Nb7Ir6 (space group R-3m), neutral Nb vacancy (8-fold site), 52-atom cell, Ir-rich | DFT (PBEsol) | E_form 2.61 eV
FeIn2Se4 (space group I-42m), (101) surface, 15.4 Å film | hybrid DFT (HSE06) | calculated Eg 1.47 eV
B1 Co1 La1 Rh2 (space group P2/m), Fe_Co, substituted fraction x = 1/6 | hybrid DFT (HSE06) (remark: doubtful: the cells may differ in a second way, such as a distortion that only some of them made, so their differences needn't come from the stated change) | substitution energy 0.03 eV
As1 Cd1 P1 Sn1 (space group P1), Bi_P, substituted fraction x = 1/10 | DFT (r2SCAN) | substitution energy 0.79 eV
zirconium diiodide, two-dimensional (2D) nanosheet | DFT-LDA | electron affinity χ 3.66 eV
TiCoGa2 (space group Cmcm), (001) surface, 12.3 Å film | DFT (r2SCAN) | D(E) averaged from about 0.2 eV below to about 0.2 eV above EF 0.400 states/eV per atom
K3 N1 O3 (space group I4cm), Sr_K (6-fold site), Sr doping level: 16.7% | DFT (r2SCAN) | net μ_spin per cell 1 μB | largest atomic spin magnetic moment 0.199 μB
Ga3 La1 Pt1 (space group I4mm), (100) surface, d_slab = 8.7 Å | rev-vdW-DF2 (remark: doubtful: it includes the strain energy of another functional's geometry) | surface formation energy 1.23 J/m2
Ag1 Au1 In1 (space group I4mm), (100) surface, d_slab = 10.7 Å | DFT (r2SCAN) | D(E) averaged from about 0.2 eV below to about 0.2 eV above EF 0.295 states/eV per atom
In3 S2 Se2 (space group C2/m), (110) surface, d_slab = 7.4 Å | DFT (r2SCAN) | calculated Eg 0.00 eV
Mo1 Se10 Ta3 V1 (space group R3m), neutral Mo_Se (site 9 of 10), supercell size: 45 atoms | DFT (r2SCAN) | D(E) averaged from about 0.4 eV below to about 0.4 eV above EF 0.326 states/eV per atom | electron spin polarization in an energy window around EF -3.39 % | net μ_spin per cell 7.86 μB | largest atomic spin magnetic moment 1.209 μB
Cr4 Ge5 Hf2 (space group Ibam), neutral Cr_Hf, supercell size: 44 atoms | DFT (PBEsol) | mean outward NN displacement Δr around the defect -0.038 Å | largest displacement of a host atom 0.227 Å